SnHfSe$_3$S, freestanding sheet by DFT (PBE) => enthalpy of mixing from the two-dimensional end members HfSnS$_4$ and HfSnSe$_4$ of the same structure type -5.510 meV per atom